Computed values

Within r²SCAN, Fe5Ir4 [I4/mmm] is found to have an energy of formation of -0.15 eV/atom.

RuAgSn4 [I4/mcm] was studied in r²SCAN+rVV10, where its energy of formation equals -0.08 eV/atom.

Within r²SCAN+rVV10, Ti3Sn7O20 [Cmmm] is found to have an energy of formation of -2.35 eV/atom.

TlBS2 [R-3m, no. 166] was studied in r²SCAN, where its energy of formation equals -0.55 eV/atom.

BaBi2O4 [C2/m] was studied in r²SCAN, where its energy of formation equals -1.83 eV/atom.

Within r²SCAN, La2Pt4ZnSi3 [P-4m2] is found to have an energy of formation of -1.13 eV/atom.

SrGaSn [P63/mmc] was studied in r²SCAN, where its energy of formation equals -0.64 eV/atom.

Sr4BiO7 [P21, no. 4] was studied in r²SCAN, where its energy of formation equals -2.35 eV/atom.

Within HSE, AlSbO3 [P21/c, no. 14] is found to have an energy of formation of -2.13 eV/atom.

γ-SeO2 [Pmc21] was studied in r²SCAN+rVV10, where its energy of formation equals -0.75 eV/atom. In the lab, SeO2 (P42/mbc) shows a formation enthalpy of -225.4 kJ/mol (298 K).

Bi3InTe4 [Pm] was studied in r²SCAN+rVV10, where its energy of formation equals -0.25 eV/atom.

Ho2Ni12Ge7 [P-6, no. 174] was studied in r²SCAN, where its energy of formation equals -0.48 eV/atom.

Within r²SCAN, Sc3AlC4 [Immm] is found to have an energy of formation of -0.57 eV/atom.

Within r²SCAN+rVV10, BiIn3Te2 [P3m1, no. 156] is found to have an energy of formation of -0.26 eV/atom.

Within r²SCAN+U, RaAg2MnV2O8 [P-3, no. 147] is found to have an energy of formation of -2.13 eV/atom.

HfTe5 [Cmcm, no. 63] was studied in r²SCAN+D4, where its energy of formation equals -0.51 eV/atom.

Ti4Co25 [I-43m, no. 217] was studied in r²SCAN, where its energy of formation equals -0.10 eV/atom.

SrMgNi(PO4)2 [P-1] was studied in r²SCAN+U, where its energy of formation equals -2.74 eV/atom.

zinc-blende BeO was studied in r²SCAN, where its energy of formation equals -2.96 eV/atom. When BeO (P63mc) is measured, the formation enthalpy is -599 kJ/mol (298 K).

LiMn2O(PO4)2 [Pnma, no. 62] was studied in r²SCAN+U, where its energy of formation equals -2.29 eV/atom.

Within r²SCAN, wurtzite InN [P63mc] is found to have an energy of formation of -0.10 eV/atom. Experimentally, it has a formation enthalpy of -0.109 eV/atom (wurtzite, 298 K).

Ti5VFe4 [R-3m, no. 166] was studied in r²SCAN, where its energy of formation equals -0.16 eV/atom.

GeTe2 [P-3m1] was studied in r²SCAN+D4, where its energy of formation equals 0.06 eV/atom.

Within r²SCAN+rVV10, Ag2HgGeS4 [Pc, no. 7] is found to have an energy of formation of -0.29 eV/atom.

PbSb2O6-type SrSb2O6 [P-31m, no. 162] was studied in r²SCANh, where its energy of formation equals -2.08 eV/atom.

NdBi3O4Cl4 [Pmm2, no. 25] was studied in r²SCAN, where its energy of formation equals -1.92 eV/atom.

Cu2ZrGa [P63/mmc, no. 194] was studied in r²SCAN, where its energy of formation equals -0.37 eV/atom.

Sc2TaC2 [P-3m1] was studied in r²SCAN, where its energy of formation equals -0.76 eV/atom.

Pb7GeO16 [Immm, no. 71] was studied in r²SCAN, where its energy of formation equals -1.03 eV/atom.

Sr6ZrO8 [Fm-3m, no. 225] was studied in HSE, where its energy of formation equals -2.97 eV/atom.

YAlC [P4/nmm, no. 129] (ISPIN = 1) was studied in rev-vdW-DF2, where its energy of formation equals -0.42 eV/atom.

Within r²SCAN, Zr4GeSb7 [Pm, no. 6] is found to have an energy of formation of -0.64 eV/atom.